Calculated properties

Formula; Space group; Method; Result
K2RuSb2; Ibam; r2SCAN meta-GGA; magnetic moment 0.00 Bohr magnetons per atom
CoRuAs4; P2/m; r2SCAN meta-GGA; "mass density 7.90 g cm⁻³; energy relative to the most stable decomposition products 21 meV per atom; crystal binding energy relative to isolated atoms 4.09 eV/atom; density of states at the Fermi energy 0.17 per eV per atom"
β-LiRhO2; -; HSE06 hybrid DFT; calculated minimum vertical gap between the valence and conduction bands 3.37 eV
KRuO3; Fd-3m; r2SCAN meta-GGA; E_f -1.38 eV/atom
SrLaO2I; Cmcm; DFT (PBE); "mass density 5.08 g cm⁻³; crystal binding energy relative to isolated atoms 5.50 eV/atom"
Be3P2; P-4m2; r2SCAN+rVV10; E_f -0.32 eV/atom
MnTiF5; C2/c; r2SCAN+U; "maximum local moment m_max 4.18 μB; μ_0M_s 0.00 T; min(E_non-FM) − EFM -7 meV per magnetic atom"
Tl2VBr4F2; I4/mmm; r2SCAN+rVV10; "mass density 5.81 g cm⁻³; energy relative to the most stable decomposition products 16 meV per atom; crystal binding energy relative to isolated atoms 3.52 eV/atom"